Ag3CuIn8 (space group C222) / r²SCAN / longest distance from In to its first shell of neighbours: 3.763 Å